According to ωB97X-D3(BJ), gaseous GeH2F (name: fluorogermyl radical) has a harmonic wavenumber (mode 1 of 6 in ascending order) of 634 cm-1, a harmonic wavenumber (mode 2 of 6 in ascending order) of 690 cm-1, a harmonic wavenumber (mode 3 of 6 in ascending order) of 724 cm-1, a harmonic wavenumber (mode 4 of 6 in ascending order) of 844 cm-1, a harmonic wavenumber (mode 5 of 6 in ascending order) of 2092 cm-1 and a harmonic wavenumber (mode 6 of 6 in ascending order) of 2137 cm-1.
At the RPBE at r²SCAN's lattice level, the O-Si pair (Oᵢ–Si(Zr)) in monoclinic ZrO₂ (charge 0, at a 3-fold site of O, C1 symmetry, local vibrational mode: the 2nd highest of 2, mainly a stretch of O-Si) (remark: its lab check passed, but had no case like this; the structure may be metastable in r2SCAN) shows a harmonic wavenumber of 871 cm-1.
At the HSE06 at r²SCAN's lattice level, N on the P site (N(P)) in 3C-GaP (charge 0, Td symmetry, local vibrational mode: the only one, 3-fold degenerate) shows a harmonic wavenumber (64-site cell, one k-point) of 494 cm-1.
According to rev-vdW-DF2, the band of the bend of SiH bonded to three Si (4 modes per cell) at the reacting site before the step SiH3* → SiH* + H2(g) (at two bonded surface atoms (Ge-SiH3 and Ge-H)) on otherwise H-passivated (110) surface of Si (1.3 nm² cell) has a harmonic wavenumber (intensity-weighted mean) of 606 cm-1.
According to ωB97X-D3(BJ), gaseous AlCl2⁻ (singlet, anion of: aluminium dichloride) has a harmonic wavenumber (mode 1 of 3 in ascending order) of 148 cm-1, a harmonic wavenumber (mode 2 of 3 in ascending order) of 351 cm-1 and a harmonic wavenumber (mode 3 of 3 in ascending order) of 370 cm-1.
According to r²SCAN+rVV10, the band of the Si-O stretch of OH bonded to Si (mixed with the bend of OH bonded to Si; motion of the slab's own bonds; 4 modes per cell) at the reacting site before the step O-H* + Ru(EtCp)(dmpd) → O-Ru(EtCp)* + Hdmpd (dmpd = 2,4-dimethylpentadienyl) on α-cristobalite SiO₂(101) with a single-silanol density of 4.9 nm⁻² (1.6 nm² cell) (remark: such values missed their lab check in r2SCAN+rVV10) has a harmonic wavenumber (intensity-weighted mean) of 915 cm-1 and a harmonic wavenumber with D in place of H of 868 cm-1.
At the PBEsol at r²SCAN's lattice level, the O-H pair (Oᵢ–Hᵢ) in beta-Ga₂O₃ (charge +1, at a 3-fold site of O, C1 symmetry, local vibrational mode: the 2nd highest of 4, a bend or wag of H across its bond to O) shows a harmonic wavenumber (80-site cell, one k-point) of 1300 cm-1.
At the ωB97X-D3(BJ) level, gaseous BCl2I⁻ (doublet, anion of: dichloroiodoborane) shows a harmonic wavenumber (mode 1 of 6 in ascending order) of 158 cm-1, a harmonic wavenumber (mode 2 of 6 in ascending order) of 163 cm-1, a harmonic wavenumber (mode 3 of 6 in ascending order) of 279 cm-1, a harmonic wavenumber (mode 4 of 6 in ascending order) of 424 cm-1, a harmonic wavenumber (mode 5 of 6 in ascending order) of 645 cm-1 and a harmonic wavenumber (mode 6 of 6 in ascending order) of 737 cm-1.